Calculated properties

| compound | symmetry | functional | remark | energy of mixing from InAs and GaAs in the Fm-3m structure [meV/atom] |
|---|---|---|---|---|
| ordered In₀.₇₅Ga₀.₂₅As | Pm3̄m | MS-B86bl | doubtful: the cell and its end members may not have kept one structure | 30.84 |
| ordered In₀.₅Ga₀.₅As | P4/mmm | RPA@r2SCAN | - | 46.62 |
| InGa3As4 | Pm-3m | MS-B86bl | doubtful: the cell and its end members may not have kept one structure | 35.55 |